Simulation summary

| crystal | symmetry | case | theory | remark | result |
|---|---|---|---|---|---|
| orthorhombic Ag₂PbSeTe₂ | Cmc2₁, #36 | - | DFT (LDA) | - | electronic density of states near the Fermi level (within about 0.4 eV) 0.571 states/eV per atom |
| orthorhombic TiNbB₄ | Pmmm, #47 | m/n superlattice, m = 1, n = 1 | rVV10 | - | electronic density of states near the Fermi level (within about 0.4 eV) 0.264 states/eV per atom |
| Cu2SiTe2S | Cm | - | r2SCAN+D4 | - | electronic density of states near the Fermi level (within about 0.4 eV) 0.253 states/eV per atom |
| triclinic Mo₈CuAg | P-1, #2 | - | DFT (PBEsol) | - | electronic density of states near the Fermi level (within about 0.4 eV) 0.891 states/eV per atom; modulus of rigidity (Hill average) 72.71 GPa; Hill-averaged Young's modulus 198.2 GPa; highest Γ-point phonon frequency of the simulation cell 242.8 cm^-1; ΔE_mix vs. I4/m Mo₄Ag and I4/m Mo₄Cu 10.61 meV per atom; Hill-averaged Poisson ratio 0.363 |
| orthorhombic Zr₂Ta₂SiGe | Cmcm, #63 | - | DFT (LDA) | - | electronic density of states near the Fermi level (within about 0.4 eV) 0.526 states/eV per atom |
| cubic Ti₆Ga₂BC | Fm-3m, #225 | - | SCAN+rVV10 | - | electronic density of states near the Fermi level (within about 0.4 eV) 0.596 states/eV per atom |
| monoclinic Ta₄Rh₃Au₅ | Cm, #8 | - | r2SCAN-L | - | electronic density of states near the Fermi level (within about 0.4 eV) 0.714 states/eV per atom |
| Ga2AlInN2As2 | Pm | - | LAK | - | electronic density of states near the Fermi level (within about 0.4 eV) 0.016 states/eV per atom |
| W2IrCu | Fmmm | - | TM | - | electronic density of states near the Fermi level (within about 0.4 eV) 0.914 states/eV per atom |
| fcc Sn | - | - | DFT (LDA) | doubtful | electronic density of states near the Fermi level (within about 0.4 eV) 0.453 states/eV per atom |
| monoclinic PbSi₂ | P2/m, #10 | - | hybrid DFT (HSE06) | - | electronic density of states near the Fermi level (within about 0.4 eV) 0.077 states/eV per atom |
| MoSnPt2Se8 | P2/m | - | optB88-vdW | - | electronic density of states near the Fermi level (within about 0.4 eV) 0.427 states/eV per atom |
| tetragonal Hf₈Rh₂AgAu | I4/mmm, #139 | -1% (110) biaxial strain | DFT (LDA) | - | electronic density of states near the Fermi level (within about 0.4 eV) 0.626 states/eV per atom |
| monoclinic Hf₃Zr₅S₄ | Cm, #8 | - | optPBE-vdW | - | electronic density of states near the Fermi level (within about 0.4 eV) 0.406 states/eV per atom; ΔE_mix vs. P-3m1 Zr₂S and P-3m1 Hf₂S 0.150 meV per atom |
| tetragonal LuMnNiGe₂ | I-4m2, #119 | - | DFT (r2SCAN) | - | electronic density of states near the Fermi level (within about 0.4 eV) 0.415 states/eV per atom; spin polarization near the Fermi level -11.62 %; highest spin moment of any atom 3.591 Bohr magnetons |
| rhombohedral HfZrAsN | R3m, #160 | - | N12 | - | electronic density of states near the Fermi level (within about 0.4 eV) 0.128 states/eV per atom |
| Y4ZrNbZn6 | C2/m | - | vdW-DF-cx | - | electronic density of states near the Fermi level (within about 0.4 eV) 0.852 states/eV per atom |
| Ag4CuAu3Sb4 | I-42m | - | DFT (PBEsol) | - | electronic density of states near the Fermi level (within about 0.4 eV) 0.306 states/eV per atom; modulus of rigidity (Hill average) 16.32 GPa; Hill-averaged Young's modulus 46.27 GPa; highest Γ-point phonon frequency of the simulation cell 159.6 cm^-1; ΔE_mix vs. P4/nmm AgCuSb and P4/nmm AgAuSb 5.028 meV per atom; Hill-averaged Poisson ratio 0.418 |
| NaAuF2 | P21/m | - | WC | - | electronic density of states near the Fermi level (within about 0.4 eV) 0.290 states/eV per atom |
| monoclinic Sn₄GeSe₆ | C2/m, #12 | - | DFT (PBEsol) | - | electronic density of states near the Fermi level (within about 0.4 eV) 0.395 states/eV per atom; modulus of rigidity (Hill average) 20.72 GPa; Hill-averaged Young's modulus 54.04 GPa; highest Γ-point phonon frequency of the simulation cell 166.4 cm^-1; ΔE_mix vs. C2/m Sn₅Se₆ and C2/m Ge₅Se₆ 4.558 meV per atom; Hill-averaged Poisson ratio 0.304 |
| tetragonal Rh₄Cu | I4/m, #87 | - | DFT (PBEsol) | - | electronic density of states near the Fermi level (within about 0.4 eV) 1.268 states/eV per atom; modulus of rigidity (Hill average) 131.7 GPa; Hill-averaged Young's modulus 339.3 GPa; single-crystal elastic constant C11 410.1 GPa; single-crystal elastic constant C12 185.9 GPa; single-crystal elastic constant C13 204.5 GPa |
| tetragonal La₅YAu₄Ga₂ | I4mm, #107 | - | DFT (r2SCAN) | doubtful: the average over energy may be far from the value at the Fermi level itself, and can even change the other way | electronic density of states near the Fermi level (within about 0.4 eV) 0.775 states/eV per atom |
| trigonal B₃Al₃P₂Sb₄ | P3m1, #156 | - | DFT (LDA) | - | electronic density of states near the Fermi level (within about 0.4 eV) 0.329 states/eV per atom |
| Ta2WMo | P4/mmm | - | DFT (LDA) | - | electronic density of states near the Fermi level (within about 0.4 eV) 0.742 states/eV per atom |
| Sr6In2GaSi3 | C2 | - | r2SCAN+SOC | - | electronic density of states near the Fermi level (within about 0.4 eV) 0.387 states/eV per atom |
| Al2Pt | I4/mcm | on the lattice of Al2Cu | r2SCAN+rVV10 | - | electronic density of states near the Fermi level (within about 0.4 eV) 0.287 states/eV per atom |
| monoclinic Fe₃Co₂Pd | P2/m, #10 | - | DFT (r2SCAN) | doubtful: it relaxed to a cell whose proportions differ from the given one's by over 8% | electronic density of states near the Fermi level (within about 0.4 eV) 0.734 states/eV per atom; spin polarization near the Fermi level -64.47 %; highest Γ-point phonon frequency of the simulation cell 296.1 cm^-1; highest spin moment of any atom 3.210 Bohr magnetons |
| HfZrPt2Ga4 | Amm2 | - | rev-vdW-DF2 | - | electronic density of states near the Fermi level (within about 0.4 eV) 0.390 states/eV per atom |
| Ti6InGaN2 | Fm-3m | - | HISS | - | electronic density of states near the Fermi level (within about 0.4 eV) 0.775 states/eV per atom; highest Γ-point phonon frequency of the simulation cell 625.7 cm^-1 |
| tetragonal Sc₂FeRu | P4/mmm, #123 | - | DFT (LDA) | - | electronic density of states near the Fermi level (within about 0.4 eV) 1.191 states/eV per atom; spin polarization near the Fermi level -40.71 %; highest spin moment of any atom 0.874 Bohr magnetons |
| monoclinic Mg₆NbV₂Pb₃ | C2/m, #12 | - | DFT (r2SCAN) | - | electronic density of states near the Fermi level (within about 0.4 eV) 0.387 states/eV per atom; spin polarization near the Fermi level 4.45 %; highest spin moment of any atom 2.751 Bohr magnetons |
| Mo3Pt | P2/m | - | DFT (PBEsol) | - | electronic density of states near the Fermi level (within about 0.4 eV) 0.842 states/eV per atom |